Simulation summary

compound, space group, functional, remark, result
Sr2NBr, R-3m, HSE06, -, calculated Eg (direct) 2.96 eV; density 4.56 g/cc
RbLaEuF6, P3, r²SCAN, -, calculated Eg (direct) 0.71 eV
LiZnP, R3m, r²SCAN, -, calculated Eg (direct) 1.81 eV
GeB2O3F2, P31m, HSE06, -, calculated Eg (direct) 6.76 eV
Li2Mg4GeAs2, P3m1, HSE06, -, calculated Eg (direct) 1.56 eV
Pr10Si6O20(CN2)N4, P1, HSE06, 4f levels left out, calculated Eg (direct) 4.85 eV
SrMg2N2, P-3m1, PBE, -, calculated Eg (direct) 1.72 eV
Si2NH7, P21, r2SCAN+D4, -, calculated Eg (direct) 5.00 eV